{"formula": "Rb5Zr4F21", "sg": "P2_1, monoclinic", "xc": "HSE06", "theoretical band gap [eV]": 8.25}
{"formula": "TiMnAuP", "sg": "P4/nmm, tetragonal", "xc": "r2SCAN+rVV10", "remark": "the magnetic order is undecided", "largest atomic magnetic moment [μ_B]": 4.20, "magnetic polarization J [T]": 0.12, "magnitude of the spin polarisation of the Fermi-level density of states [%]": 9, "energy of the lowest non-ferromagnetic order relative to the ferromagnetic state [meV per magnetic atom]": -2}